formula; case; functional; remark; log10 of the equilibrium site occupancy (fraction of sites) by the intact molecule at 250 °C, neglecting reactions
amorphous SiO2 with 4.1 OH/nm²; "Mo(CO)6 adsorbed on a full inhibitor layer of trimethoxy(propyl)silane (bound by Si(nPr)(OMe)3 + H* → SiC5H13O2* + CH4O; 2.8 per nm²), 1.45 nm² cell, gas at 10 Pa"; transition-state theory on rev-vdW-DF2//r²SCAN+rVV10; "not checked against measurements; one patch of a glass that a learned potential made; the slab has a lower form; with estimated vibrations"; -9.0
amorphous Si3N4, surface groups: 4.3 NH2/nm² + 4.3 NH/nm²; "(cyclopentadienyl)tris(dimethylamido)hafnium adsorbed on a full inhibitor layer of trichloro(propyl)silane (bound by Si(nPr)Cl3 + H* → SiC3H7Cl2* + HCl; 2.6 per nm²), 1.16 nm² cell, gas at 10 Pa"; transition-state theory on optB88-vdW//r²SCAN+rVV10; "not checked against measurements; one patch of a glass that a learned potential made; the slab has a lower form; with estimated vibrations"; -5.7
bare W(110) surface; "(cyclopentadienyl)tris(dimethylamido)hafnium adsorbed on a full inhibitor layer of benzotriazole (bound by benzotriazole → C6H5N3*; 2.0 per nm²), 1.48 nm² cell, gas at 10 Pa"; transition-state theory on rev-vdW-DF2//r²SCAN+rVV10; "not checked against measurements; the adsorbed precursor has a lower state, perhaps behind a barrier; with estimated vibrations"; -6.1
clean TiN(100) surface; "Mo(C6H6)2 adsorbed on a full inhibitor layer of acetylacetone (enol) (bound by Hacac → C5H7O2* + ½ H2; 3.4 per nm²), less one molecule per cell,, 1.78 nm² cell, gas at 10 Pa"; transition-state theory on rev-vdW-DF2//r²SCAN+rVV10; "not checked against measurements; a structure isn't fully relaxed; its electronic state is in doubt; with estimated vibrations"; -9.1